compound; symmetry; functional; formation enthalpy [eV per atom]
Zn₃Ge₃N₄; P2; DFT-r2SCAN; -0.20